{"formula": "isolated neutral F–Sr diatomic system", "case": "lowest electronic state found, relative to the separate atoms", "xc": "scalar-relativistic r²SCAN", "remark": "not checked against measurements", "interaction energy at a separation of 1 Å [eV]": 49.48, "interaction energy at a separation of 1.1 Å [eV]": 29.77, "interaction energy at a separation of 1.2 Å [eV]": 17.49, "interaction energy at a separation of 1.3 Å [eV]": 9.378, "interaction energy at a separation of 1.4 Å [eV]": 3.835, "interaction energy at a separation of 1.5 Å [eV]": 0.044}
{"formula": "isolated neutral Co–Lu diatomic system", "case": "lowest electronic state found, relative to the separate atoms", "xc": "scalar-relativistic Hartree-Fock", "remark": "not checked against measurements", "interaction energy at a separation of 1.3 Å [eV]": 31.19, "interaction energy at a separation of 1.4 Å [eV]": 20.86, "interaction energy at a separation of 1.5 Å [eV]": 14.92, "interaction energy at a separation of 1.6 Å [eV]": 11.16, "interaction energy at a separation of 1.8 Å [eV]": 6.046, "interaction energy at a separation of 2 Å [eV]": 3.129}
{"formula": "an isolated pair of neutral Zr and Ag atoms", "case": "lowest electronic state found, relative to the separate atoms", "xc": "scalar-relativistic r²SCAN", "remark": "not checked against measurements; r2SCAN's free Zr atom has a configuration that isn't the lowest in CCSD(T)", "interaction energy at a separation of 1.1 Å [eV]": 127.0, "interaction energy at a separation of 1.2 Å [eV]": 81.36, "interaction energy at a separation of 1.3 Å [eV]": 52.66, "interaction energy at a separation of 1.4 Å [eV]": 34.10, "interaction energy at a separation of 1.5 Å [eV]": 22.06, "interaction energy at a separation of 1.6 Å [eV]": 14.15}
{"formula": "isolated neutral B–Br diatomic system", "case": "lowest electronic state found, relative to the separate atoms", "xc": "scalar-relativistic PBE0", "remark": "not checked against measurements", "interaction energy at a separation of 0.9 Å [eV]": 57.80, "interaction energy at a separation of 1 Å [eV]": 35.15, "interaction energy at a separation of 1.1 Å [eV]": 20.13, "interaction energy at a separation of 1.2 Å [eV]": 10.37, "interaction energy at a separation of 1.3 Å [eV]": 4.153, "interaction energy at a separation of 1.4 Å [eV]": 0.281}
{"formula": "isolated neutral Nb–Xe diatomic system", "case": "lowest electronic state found, relative to the separate atoms", "xc": "scalar-relativistic LDA", "remark": "not checked against measurements", "interaction energy at a separation of 0.35 Å [eV]": 8495.8, "interaction energy at a separation of 0.4 Å [eV]": 5836.6, "interaction energy at a separation of 0.45 Å [eV]": 4197.3, "interaction energy at a separation of 0.5 Å [eV]": 3124.3, "interaction energy at a separation of 0.6 Å [eV]": 1798.3, "interaction energy at a separation of 0.7 Å [eV]": 1045.8}
{"formula": "isolated neutral Rb–Ag diatomic system", "case": "lowest electronic state found, relative to the separate atoms", "xc": "scalar-relativistic CCSD(T)", "remark": "not checked against measurements", "interaction energy at a separation of 1.6 Å [eV]": 15.60, "interaction energy at a separation of 1.8 Å [eV]": 6.670, "interaction energy at a separation of 2 Å [eV]": 2.535, "interaction energy at a separation of 2.2 Å [eV]": 0.491, "interaction energy at a separation of 2.4 Å [eV]": -0.588, "interaction energy at a separation of 2.6 Å [eV]": -1.167}
{"formula": "isolated neutral Cl–Ca diatomic system", "case": "lowest electronic state found, relative to the separate atoms", "xc": "scalar-relativistic ωB97M-V", "remark": "not checked against measurements", "interaction energy at a separation of 0.15 Å [eV]": 11746.6, "interaction energy at a separation of 0.2 Å [eV]": 6747.3, "interaction energy at a separation of 0.25 Å [eV]": 4317.3, "interaction energy at a separation of 0.3 Å [eV]": 2940.8, "interaction energy at a separation of 0.35 Å [eV]": 2019.5, "interaction energy at a separation of 0.4 Å [eV]": 1432.3}
{"formula": "isolated neutral Si–Zr diatomic system", "case": "lowest electronic state found, relative to the separate atoms", "xc": "scalar-relativistic r²SCAN", "remark": "not checked against measurements; r2SCAN's free Zr atom has a configuration that isn't the lowest in CCSD(T)", "interaction energy at a separation of 0.9 Å [eV]": 166.9, "interaction energy at a separation of 1 Å [eV]": 109.8, "interaction energy at a separation of 1.1 Å [eV]": 71.33, "interaction energy at a separation of 1.2 Å [eV]": 45.86, "interaction energy at a separation of 1.3 Å [eV]": 29.06, "interaction energy at a separation of 1.4 Å [eV]": 18.24}
{"formula": "isolated neutral Sn–Os diatomic system", "case": "lowest electronic state found, relative to the separate atoms", "xc": "scalar-relativistic Hartree-Fock", "remark": "not checked against measurements; lacks spin-orbit coupling, which matters here", "interaction energy at a separation of 1.1 Å [eV]": 195.1, "interaction energy at a separation of 1.2 Å [eV]": 128.5, "interaction energy at a separation of 1.3 Å [eV]": 85.33, "interaction energy at a separation of 1.4 Å [eV]": 57.28, "interaction energy at a separation of 1.5 Å [eV]": 38.50, "interaction energy at a separation of 1.6 Å [eV]": 25.51}
{"formula": "isolated neutral N–Nb diatomic system", "case": "lowest electronic state found, relative to the separate atoms", "xc": "scalar-relativistic LDA", "remark": "not checked against measurements", "interaction energy at a separation of 0.45 Å [eV]": 808.5, "interaction energy at a separation of 0.5 Å [eV]": 599.8, "interaction energy at a separation of 0.6 Å [eV]": 343.3, "interaction energy at a separation of 0.7 Å [eV]": 196.6, "interaction energy at a separation of 0.8 Å [eV]": 109.7, "interaction energy at a separation of 0.9 Å [eV]": 59.15}
{"formula": "isolated neutral Sc–Sb diatomic system", "case": "lowest electronic state found, relative to the separate atoms", "xc": "scalar-relativistic LDA", "remark": "not checked against measurements", "interaction energy at a separation of 1.2 Å [eV]": 74.13, "interaction energy at a separation of 1.3 Å [eV]": 49.19, "interaction energy at a separation of 1.4 Å [eV]": 32.27, "interaction energy at a separation of 1.5 Å [eV]": 20.91, "interaction energy at a separation of 1.6 Å [eV]": 13.25, "interaction energy at a separation of 1.8 Å [eV]": 4.002}
{"formula": "isolated neutral Ru–Pd diatomic system", "case": "lowest electronic state found, relative to the separate atoms", "xc": "scalar-relativistic CCSD(T)", "remark": "not checked against measurements", "interaction energy at a separation of 0.4 Å [eV]": 5562.2, "interaction energy at a separation of 0.45 Å [eV]": 3952.1, "interaction energy at a separation of 0.5 Å [eV]": 2906.7, "interaction energy at a separation of 0.6 Å [eV]": 1660.4, "interaction energy at a separation of 0.7 Å [eV]": 965.4, "interaction energy at a separation of 0.8 Å [eV]": 555.2}
{"formula": "isolated neutral Ta–Tl diatomic system", "case": "lowest electronic state found, relative to the separate atoms", "xc": "scalar-relativistic PBE0", "remark": "not checked against measurements; lacks spin-orbit coupling, which matters here", "interaction energy at a separation of 2 Å [eV]": 4.541, "interaction energy at a separation of 2.2 Å [eV]": 0.974, "interaction energy at a separation of 2.4 Å [eV]": -0.725, "interaction energy at a separation of 2.6 Å [eV]": -1.471}
{"formula": "isolated neutral Mg–Mo diatomic system", "case": "lowest electronic state found, relative to the separate atoms", "xc": "scalar-relativistic ωB97M-V", "remark": "not checked against measurements", "interaction energy at a separation of 1.8 Å [eV]": 5.189, "interaction energy at a separation of 2 Å [eV]": 2.758, "interaction energy at a separation of 2.2 Å [eV]": 1.153, "interaction energy at a separation of 2.4 Å [eV]": 0.313, "interaction energy at a separation of 2.6 Å [eV]": -0.088, "interaction energy at a separation of 2.8 Å [eV]": -0.247}
{"formula": "an isolated pair of neutral Cu and Se atoms", "case": "lowest electronic state found, relative to the separate atoms", "xc": "scalar-relativistic LDA", "remark": "not checked against measurements", "interaction energy at a separation of 0.25 Å [eV]": 10040.4, "interaction energy at a separation of 0.3 Å [eV]": 6626.7, "interaction energy at a separation of 0.35 Å [eV]": 4379.2, "interaction energy at a separation of 0.4 Å [eV]": 2989.5, "interaction energy at a separation of 0.45 Å [eV]": 2126.5, "interaction energy at a separation of 0.5 Å [eV]": 1553.6}
{"formula": "an isolated pair of neutral Si and Zn atoms", "case": "lowest electronic state found, relative to the separate atoms", "xc": "scalar-relativistic ωB97M-V", "remark": "not checked against measurements", "interaction energy at a separation of 1.1 Å [eV]": 40.28, "interaction energy at a separation of 1.2 Å [eV]": 26.79, "interaction energy at a separation of 1.3 Å [eV]": 17.91, "interaction energy at a separation of 1.4 Å [eV]": 11.86, "interaction energy at a separation of 1.5 Å [eV]": 7.670, "interaction energy at a separation of 1.6 Å [eV]": 4.764}
{"formula": "isolated neutral Cl–Kr diatomic system", "case": "lowest electronic state found, relative to the separate atoms", "xc": "scalar-relativistic LDA", "remark": "not checked against measurements", "interaction energy at a separation of 0.2 Å [eV]": 11250.1, "interaction energy at a separation of 0.25 Å [eV]": 6889.5, "interaction energy at a separation of 0.3 Å [eV]": 4480.8, "interaction energy at a separation of 0.35 Å [eV]": 3082.7, "interaction energy at a separation of 0.4 Å [eV]": 2222.0, "interaction energy at a separation of 0.45 Å [eV]": 1633.1}
{"formula": "isolated neutral Kr–Pt diatomic system", "case": "lowest electronic state found, relative to the separate atoms", "xc": "scalar-relativistic MP2", "remark": "not checked against measurements", "interaction energy at a separation of 0.5 Å [eV]": 3303.0, "interaction energy at a separation of 0.6 Å [eV]": 1748.4, "interaction energy at a separation of 0.7 Å [eV]": 1004.9, "interaction energy at a separation of 0.8 Å [eV]": 607.0, "interaction energy at a separation of 0.9 Å [eV]": 372.4, "interaction energy at a separation of 1 Å [eV]": 229.7}
{"formula": "an isolated pair of neutral Na and Tl atoms", "case": "lowest electronic state found, relative to the separate atoms", "xc": "scalar-relativistic Hartree-Fock", "remark": "not checked against measurements; lacks spin-orbit coupling, which matters here", "interaction energy at a separation of 0.9 Å [eV]": 183.6, "interaction energy at a separation of 1 Å [eV]": 119.8, "interaction energy at a separation of 1.1 Å [eV]": 78.36, "interaction energy at a separation of 1.2 Å [eV]": 51.38, "interaction energy at a separation of 1.3 Å [eV]": 34.27, "interaction energy at a separation of 1.4 Å [eV]": 23.31}
{"formula": "isolated neutral Ca–Cs diatomic system", "case": "lowest electronic state found, relative to the separate atoms", "xc": "scalar-relativistic r²SCAN", "remark": "not checked against measurements", "interaction energy at a separation of 0.25 Å [eV]": 11139.8, "interaction energy at a separation of 0.3 Å [eV]": 7194.8, "interaction energy at a separation of 0.35 Å [eV]": 4862.4, "interaction energy at a separation of 0.4 Å [eV]": 3427.7, "interaction energy at a separation of 0.45 Å [eV]": 2500.7, "interaction energy at a separation of 0.5 Å [eV]": 1865.7}
{"formula": "an isolated pair of neutral Co and Ru atoms", "case": "lowest electronic state found, relative to the separate atoms", "xc": "scalar-relativistic LDA", "remark": "not checked against measurements", "interaction energy at a separation of 0.7 Å [eV]": 535.4, "interaction energy at a separation of 0.8 Å [eV]": 299.5, "interaction energy at a separation of 0.9 Å [eV]": 173.0, "interaction energy at a separation of 1 Å [eV]": 100.8, "interaction energy at a separation of 1.1 Å [eV]": 57.79, "interaction energy at a separation of 1.2 Å [eV]": 31.90}
{"formula": "isolated neutral Ti–Re diatomic system", "case": "lowest electronic state found, relative to the separate atoms", "xc": "scalar-relativistic LDA", "remark": "not checked against measurements; lacks spin-orbit coupling, which matters here", "interaction energy at a separation of 1.6 Å [eV]": -3.158, "interaction energy at a separation of 1.8 Å [eV]": -5.800, "interaction energy at a separation of 2 Å [eV]": -5.971}
{"formula": "isolated neutral Pd–I diatomic system", "case": "lowest electronic state found, relative to the separate atoms", "xc": "scalar-relativistic PBE0", "remark": "not checked against measurements", "interaction energy at a separation of 0.8 Å [eV]": 677.3, "interaction energy at a separation of 0.9 Å [eV]": 429.6, "interaction energy at a separation of 1 Å [eV]": 275.2, "interaction energy at a separation of 1.1 Å [eV]": 174.9, "interaction energy at a separation of 1.2 Å [eV]": 111.0, "interaction energy at a separation of 1.3 Å [eV]": 70.68}
{"formula": "isolated neutral F–Cs diatomic system", "case": "lowest electronic state found, relative to the separate atoms", "xc": "scalar-relativistic LDA", "remark": "not checked against measurements", "interaction energy at a separation of 1.1 Å [eV]": 43.59, "interaction energy at a separation of 1.2 Å [eV]": 25.08, "interaction energy at a separation of 1.3 Å [eV]": 13.84, "interaction energy at a separation of 1.4 Å [eV]": 6.849, "interaction energy at a separation of 1.5 Å [eV]": 2.341, "interaction energy at a separation of 1.6 Å [eV]": -0.676}
{"formula": "isolated neutral Ti–La diatomic system", "case": "lowest electronic state found, relative to the separate atoms", "xc": "scalar-relativistic LDA", "remark": "not checked against measurements", "interaction energy at a separation of 0.7 Å [eV]": 611.4, "interaction energy at a separation of 0.8 Å [eV]": 380.7, "interaction energy at a separation of 0.9 Å [eV]": 244.0, "interaction energy at a separation of 1 Å [eV]": 153.8, "interaction energy at a separation of 1.1 Å [eV]": 97.35, "interaction energy at a separation of 1.2 Å [eV]": 62.60}
{"formula": "isolated neutral Si–K diatomic system", "case": "lowest electronic state found, relative to the separate atoms", "xc": "scalar-relativistic ωB97M-V", "remark": "not checked against measurements", "interaction energy at a separation of 1 Å [eV]": 82.78, "interaction energy at a separation of 1.1 Å [eV]": 54.78, "interaction energy at a separation of 1.2 Å [eV]": 36.28, "interaction energy at a separation of 1.3 Å [eV]": 24.28, "interaction energy at a separation of 1.4 Å [eV]": 16.51, "interaction energy at a separation of 1.5 Å [eV]": 11.42}
{"formula": "isolated neutral Ca–Ni diatomic system", "case": "lowest electronic state found, relative to the separate atoms", "xc": "scalar-relativistic LDA", "remark": "not checked against measurements", "interaction energy at a separation of 0.2 Å [eV]": 10441.2, "interaction energy at a separation of 0.25 Å [eV]": 6416.8, "interaction energy at a separation of 0.3 Å [eV]": 4111.7, "interaction energy at a separation of 0.35 Å [eV]": 2760.5, "interaction energy at a separation of 0.4 Å [eV]": 1941.2, "interaction energy at a separation of 0.45 Å [eV]": 1416.5}
{"formula": "isolated neutral Br–Os diatomic system", "case": "lowest electronic state found, relative to the separate atoms", "xc": "scalar-relativistic LDA", "remark": "not checked against measurements; lacks spin-orbit coupling, which matters here", "interaction energy at a separation of 1.1 Å [eV]": 129.7, "interaction energy at a separation of 1.2 Å [eV]": 80.11, "interaction energy at a separation of 1.3 Å [eV]": 49.05, "interaction energy at a separation of 1.4 Å [eV]": 29.34, "interaction energy at a separation of 1.5 Å [eV]": 16.75, "interaction energy at a separation of 1.6 Å [eV]": 8.712}
{"formula": "isolated neutral Mg–Te diatomic system", "case": "lowest electronic state found, relative to the separate atoms", "xc": "scalar-relativistic CCSD(T)", "remark": "not checked against measurements", "interaction energy at a separation of 1.2 Å [eV]": 46.63, "interaction energy at a separation of 1.3 Å [eV]": 31.97, "interaction energy at a separation of 1.4 Å [eV]": 22.06, "interaction energy at a separation of 1.5 Å [eV]": 15.09, "interaction energy at a separation of 1.6 Å [eV]": 10.04, "interaction energy at a separation of 1.8 Å [eV]": 3.689}
{"formula": "an isolated pair of neutral Ca and Ag atoms", "case": "lowest electronic state found, relative to the separate atoms", "xc": "scalar-relativistic CCSD(T)", "remark": "not checked against measurements", "interaction energy at a separation of 1.3 Å [eV]": 36.59, "interaction energy at a separation of 1.4 Å [eV]": 24.44, "interaction energy at a separation of 1.5 Å [eV]": 16.28, "interaction energy at a separation of 1.6 Å [eV]": 10.82, "interaction energy at a separation of 1.8 Å [eV]": 4.660, "interaction energy at a separation of 2 Å [eV]": 1.677}
{"formula": "isolated neutral B–Sb diatomic system", "case": "lowest electronic state found, relative to the separate atoms", "xc": "scalar-relativistic ωB97M-V", "remark": "not checked against measurements", "interaction energy at a separation of 0.9 Å [eV]": 74.08, "interaction energy at a separation of 1 Å [eV]": 47.84, "interaction energy at a separation of 1.1 Å [eV]": 31.01, "interaction energy at a separation of 1.2 Å [eV]": 19.72, "interaction energy at a separation of 1.3 Å [eV]": 11.96, "interaction energy at a separation of 1.4 Å [eV]": 6.657}
{"formula": "isolated neutral He–Pd diatomic system", "case": "lowest electronic state found, relative to the separate atoms", "xc": "scalar-relativistic MP2", "remark": "not checked against measurements", "interaction energy at a separation of 0.07 Å [eV]": 10769.8, "interaction energy at a separation of 0.1 Å [eV]": 6256.2, "interaction energy at a separation of 0.125 Å [eV]": 4314.0, "interaction energy at a separation of 0.15 Å [eV]": 3125.6, "interaction energy at a separation of 0.2 Å [eV]": 1836.6, "interaction energy at a separation of 0.25 Å [eV]": 1193.1}